First-principles data

Within rev-vdW-DF2//r2SCAN+rVV10, the reaction Si-H* + AlCl3 → Si-AlCl2* + HCl (ligand exchange on a hydrogen-ended surface) on H-saturated Si(100)-(2×1) dimer surface, one H per dimer atom (cell cross-section 1.18 nm² parallel to the surface) (remark: not checked against measurements) is found to have an activation energy with respect to the adsorbed reactant of 1.41 eV, a transition state energy with respect to the isolated reactants of 0.73 eV, a reverse barrier from the adsorbed products of 0.38 eV and an energetic span of the reaction path, desorption included (largest rise from any state to a later one) of 1.52 eV.

The reaction O-SiH2(NEt2)* → O-SiH3* + EtN=CHMe (β-hydride elimination; following O-H* + SiH2(NEt2)2 → O-SiH2(NEt2)* + HNEt2; the grafted Si is bonded to one O of the surface) on amorphous SiO2 surface bearing 4.1 OH groups per nm² (cell cross-section 1.45 nm² parallel to the surface) was studied in rev-vdW-DF2//r2SCAN+rVV10 (remark: not checked against measurements; one patch of a glass that a learned potential made), where its activation barrier equals 2.59 eV and its reverse barrier from the adsorbed products equals 1.36 eV.

Within ωB97M-V//r2SCAN+rVV10, the reaction N-H* + Hf(OiPr)4 → N-Hf(OiPr)3* + iPrOH (Hf(OiPr)4 = tetraisopropoxohafnium) at a full inhibitor layer of acetic acid (bound by AcOH + NH2* → C2H3O2* + NH3; 4.3 per nm²) on amorphous Si3N4 with 4.3 NH2 and 4.3 NH per nm² (1.16 nm² cell) (remark: not checked against measurements; crowded by its periodic images; its edge-sharing tetrahedra may be unusually reactive; one patch of a glass that a learned potential made; the slab has a lower form) is found to have an energy barrier with respect to the adsorbed state of 1.63 eV.